Calculated properties

PBEsol gives Mg$_{4}$Zn$_{2}$S$_{3}$Te$_{3}$ [P3m1, trigonal] a bulk modulus of 49 GPa.
GW (G₀W₀@r²SCAN) predicts that InAlAs$_{2}$ [P3m1, trigonal] (ε$_{biax}$ = -2% in the (11$\bar{2}$0) plane) has a calculated band gap of 1.7 eV.
MS-B86bl gives Nb$_{3}$WC$_{2}$N$_{2}$ [P3m1, trigonal] a reflectance at 589 nm of 46.76 %, a refractive index at 589 nm of 4.445, an extinction coefficient at 589 nm of 1.936, a refractive index at 193 nm of 2.176 and an extinction coefficient at 193 nm of 2.384.
PET-OMAD-S (machine-learned potential) predicts that RbYBiH [R3m, rhombohedral] has a lowest optical phonon at the zone centre (negative if imaginary) of 48.88 cm⁻¹.
PET-OMat-S (machine-learned potential) gives ScPtCuZn [F$\bar{4}$3m, cubic] a volume of 16 Å³ per atom.
PET-MAD-S 1.6 (machine-learned potential) predicts that WCo$_{3}$Si$_{5}$ [I$\bar{4}$m2, tetragonal] (+1.6% biaxial (001) strain at constant perpendicular cell length) has an energy relative to the unstrained cell of 7.984 meV/atom and a mean in-plane stress, positive in tension of 5.846 GPa.
PBEsol gives CoAg$_{3}$Cu$_{4}$ [P2/m, monoclinic] a volume of 13 Å³ per atom.
mBJ gives Rb$_{2}$NaCoH$_{6}$ [P$\bar{3}$m1, trigonal] (+3.6% [0001]/[1$\bar{1}$00] shear strain) an onset of strong absorption (10 per μm) of 5.802 eV, a reflectance at 589 nm of 4.674 %, a refractive index at 589 nm of 1.552, an extinction coefficient at 589 nm of 0.000, a refractive index at 193 nm of 1.668 and an extinction coefficient at 193 nm of 1.691.
LDA gives AuCuIn2Si4 [P3m1] a calculated band gap of 0.0 eV.
rev-vdW-DF2 predicts that Sn$_{5}$SiC$_{4}$ [R3m, rhombohedral] has a volume of 17 Å³ per atom.
HSE06 gives Ta8Co2AlGa [P422] (-3% biaxial strain in the (001) plane) a volume of 16 Å³ per atom.
PET-OMat-S (machine-learned potential) predicts that MoZr$_{2}$TiN$_{2}$ [Amm2, orthorhombic] has a formation energy of -1.1 eV per atom.